Computed values

Compound  Space group  Functional  Remark  Enthalpy of formation [eV per atom]
rhombohedral TiMgF<sub>6</sub>  #148  DFT (LDA)  doubtful: it includes the strain energy of another functional's geometry  -3.7
orthorhombic SnHf<sub>2</sub>GeO<sub>8</sub>  #35  AM05  doubtful: it includes the strain energy of another functional's geometry  -2.5
rhombohedral MgSiF<sub>6</sub>  #148  SevenNet-0 (machine-learned potential)  -  -3.3
NiAl2  Fm-3m  LAK  doubtful: it includes the strain energy of another functional's geometry  -0.4
tetragonal CuCsC<sub>2</sub>  #123  hybrid DFT (HSE06)  -  0.2
orthorhombic Sn<sub>2</sub>Cu  #58  AM05  -  0.0
orthorhombic Zn<sub>6</sub>STe<sub>5</sub>  #21  DFT (LDA)  doubtful: it includes the strain energy of another functional's geometry  -0.4
orthorhombic Au<sub>3</sub>Cu<sub>3</sub>As<sub>2</sub>  #69  PET-MAD-S 1.6 (machine-learned potential)  -  0.4
monoclinic Au<sub>3</sub>Ag<sub>3</sub>H<sub>4</sub>F<sub>2</sub>  #8  vdW-DF2  -  -0.3
trigonal Ta<sub>2</sub>BaF<sub>6</sub>  #162  DFT (r2SCAN)  -  -2.9
cubic Au<sub>2</sub>As  #225  MACE-MPA-0 (machine-learned potential)  -  0.2
monoclinic W<sub>2</sub>ZrSSe<sub>5</sub>  #8  hybrid DFT (HSE06)  doubtful: it includes the strain energy of another functional's geometry  -0.8
rhombohedral TlZnAsSe  #160  r2SCAN+D4  doubtful: it includes the strain energy of another functional's geometry  -0.3
PtGaAgZn  P4mm  AM05  -  -0.1
monoclinic Al<sub>5</sub>GaP<sub>5</sub>As  #8  DFT (r2SCAN)  -  -0.7
tetragonal Al<sub>2</sub>InLi<sub>3</sub>Te<sub>6</sub>  #82  DFT (r2SCAN)  -  -0.8
trigonal InAu<sub>2</sub>LaO<sub>4</sub>  #164  DFT-PBEsol  -  -1.5
trigonal Sn<sub>2</sub>ZrS<sub>3</sub>Se<sub>3</sub>  #156  HSE06+D3(BJ)  -  -0.9
monoclinic Cu<sub>4</sub>LiNa<sub>3</sub>S<sub>4</sub>  #12  DFT (r2SCAN)  -  -0.8
SrYAgSe3  C2/m  DFT (r2SCAN)  -  -1.8
rhombohedral V<sub>2</sub>CGe  #166  DFT-PBEsol  -  -0.5
Na2CdBr4  Cmmm  MACE-MPA-0 (machine-learned potential)  -  -1.4
BaPdSi3  I4mm  mBEEF  -  -0.4
orthorhombic ordered ZnS<sub>0.8</sub>Te<sub>0.2</sub>  #44  DFT (r2SCAN)  -  -0.9